Calculated properties

## reaction AlH3(N(CH3)3)* → AlH3* + N(CH3)3* on Al-terminated θ-CuAl2(001) precovered with 2.2 hfac per nm², 1.83 nm² cell, hfac: hexafluoroacetylacetonate
r2SCAN+rVV10//rev-vdW-DF2 results
remark: the same calculation in rev-vdW-DF2 missed its lab check on clean surfaces' barriers; the layer has a lower arrangement that the search missed; the surface itself rearranges; counts from the reactant's rearranged layer; the search may have missed a lower arrangement of the layer; no saddle, and the path may rise further
maximum energy along the proposed reaction path, relative to the gas-phase reactant: -1.36 eV

## the reaction Mo(CH2CHCH2)4* → Mo(CH2CHCH2)3* + CH2CHCH2* on Mo(110) precovered with 2.9 CH2CHCH2 per nm², 1.75 nm² cell
optB88-vdW//rev-vdW-DF2 results
remark: the same calculation in rev-vdW-DF2 missed its lab check on clean surfaces' barriers; the layer rearranges into a higher form than its reference, and a lower one may exist; the search may have missed a lower arrangement of the layer; any barrier to entering the layer is left out; no saddle, and the path may rise further
maximum energy along the proposed reaction path, relative to the gas-phase reactant: -0.77 eV

## reaction AlH3(N(CH3)3)* → AlH2(N(CH3)3)* + H* on Al-terminated Al3Ti(110) precovered with 10.0 Cl per nm², 1.4 nm² cell
RPBE//rev-vdW-DF2 results
remark: the layer has a lower arrangement that the search missed; the surface itself rearranges; the layer rearranges into a higher form than its reference, and a lower one may exist; may include a further rebuilding of the surface; any barrier to entering the layer is left out; no saddle, and the path may rise further
maximum energy along the proposed reaction path, relative to the gas-phase reactant: 0.78 eV

## SiH2Cl2* → SiHCl2* + H* over RuSi(110) in the CsCl structure type, Ru/Si-terminated, carrying 16.5 Ru/nm², 0.97 nm² cell
r2SCAN+rVV10//rev-vdW-DF2 results
remark: the same calculation in rev-vdW-DF2 missed its lab check on clean surfaces' barriers; the surface itself rearranges; the program warned about an electronic state; no saddle was found on the path; further bonds break past the saddle
maximum energy along the proposed reaction path, relative to the gas-phase reactant: -1.06 eV

## the reaction RhCl(PF3)2* → Rh(PF3)2* + Cl* on Rh(211) precovered with 11.2 H per nm², 1.78 nm² cell
rev-vdW-DF2 results
remark: this method missed its lab check on clean surfaces' barriers; no saddle, as the path falls straight to the products; a reactant or product has no intact minimum
maximum energy along the proposed reaction path, relative to the gas-phase reactant: -3.54 eV

## the reaction Ni(CO)4* → Ni(CO)3* + CO* on Al/Ni-terminated NiAl(110) precovered with 2.1 CH3CH(CH2)CH3 per nm², 0.94 nm² cell
r2SCAN+rVV10//rev-vdW-DF2 results
remark: the same calculation in rev-vdW-DF2 missed its lab check on clean surfaces' barriers; no saddle, as the path falls straight to the products; the top lies below the separated reactants or products
maximum energy along the proposed reaction path, relative to the gas-phase reactant: -2.23 eV

## the reaction Ir(acac)(CO)2* → Ir(CO)2* + acac* on Ir(211) precovered with 4.4 Al per nm², 1.82 nm² cell, acac: acetylacetonate
RPBE//rev-vdW-DF2 results
remark: no saddle, as the path falls straight to the products
maximum energy along the proposed reaction path, relative to the gas-phase reactant: -1.45 eV

## reaction Co(tmeda)Cl2* → Co(tmeda)Cl* + Cl* on Co/Si-terminated CoSi(100) precovered with 2.6 N(CH3)2 per nm², 1.56 nm² cell, tmeda: tetramethylethylenediamine
r2SCAN+rVV10//rev-vdW-DF2 results
remark: the same calculation in rev-vdW-DF2 missed its lab check on clean surfaces' barriers; the energy of spin polarization is rev-vdW-DF2's; any barrier to entering the layer is left out; no saddle was found on the path; the slab's lower magnetic state isn't used
maximum energy along the proposed reaction path, relative to the gas-phase reactant: -1.34 eV

## reaction Cl2* → 2 Cl* on Si-terminated NiSi2(111)
rev-vdW-DF2 results
remark: this method missed its lab check; no saddle, as the path falls straight to the products; a reactant or product has no intact minimum
maximum energy along the proposed reaction path, relative to the gas-phase reactant: -0.28 eV

## reaction Ru(chd)(CO)3* → Ru(cyclo[CH2CHCHCHCHCH])(CO)3* + H* on Ru(10-15) precovered with 1.2 chd per nm², 1.69 nm² cell, chd: 1,3-cyclohexadiene
optB88-vdW//rev-vdW-DF2 results
remark: the same calculation in rev-vdW-DF2 missed its lab check on clean surfaces' barriers; no saddle, as the path falls straight to the products
maximum energy along the proposed reaction path, relative to the gas-phase reactant: -3.38 eV

## SiH2I2* → SiHI2* + H* step on Si-terminated TaSi2(10-12) at a N(CH3)2 precoverage of 3.9 nm⁻², 1.53 nm² cell
r2SCAN+rVV10//rev-vdW-DF2 results
remark: the same calculation in rev-vdW-DF2 missed its lab check on clean surfaces' barriers; the layer rearranges into a higher form than its reference, and a lower one may exist; the barrier may be far too high, as the top wasn't joined to the reactant; any barrier to entering the layer is left out; no saddle, as the path falls straight to the products
maximum energy along the proposed reaction path, relative to the gas-phase reactant: 0.15 eV

## the reaction Al(C2H5)3* → Al(C2H5)2* + C2H5* on Al/Ir-terminated IrAl(110) precovered with 3.9 Al per nm², 1.02 nm² cell
RPBE//rev-vdW-DF2 results
remark: no saddle was found on the path; a reactant or product has no intact minimum
maximum energy along the proposed reaction path, relative to the gas-phase reactant: -0.91 eV